At the r2SCAN with a full core hole level, an O atom (neighbours Zn at 1.90 Å (which has 3 O), Ga at 1.94 Å (4 O), Zn at 1.98 Å (4 O), In at 2.48 Å (6 O)) in amorphous InGaZnO4 of low density (4.75 g/cm³) (defect-free, quenched sample 2, 1 eV broadening, energy scale calibrated to ZnO's measured peak) (remark: not checked against measurements; a learned potential made the glass) shows a σ_peak (O K-edge absorption, 1st of 2 peaks) of 1.01 Mb and a σ_abs at O K-edge peak 2 of 2 of 1.16 Mb.